First-principles data

When a neutral Te vacancy (V$_{\mathrm{Te}}$) (3-fold site) in α-Sb$_2$Te$_3$ (Te-rich chemical potentials, 35 atoms per supercell, biaxial ε$_∥$ = +3% in (0001)) is calculated with PBE+D3(BJ), the formation energy is 1.7 eV.
When rock-salt ZrN (Fm-3m) is calculated with optB88-vdW, the density of electronic states g(E) within roughly 0.2 eV on either side of the Fermi level is 0.330 states/eV per atom and the ⟨v$_F$⟩ is 10.24 10⁵ m/s.